[LDA] Ge3SeS2 (Ima2, orthorhombic) (remark: doubtful: it includes the strain energy of another functional's geometry): energy of mixing from GeS and GeSe in the Amm2 structure = 0.489 meV/atom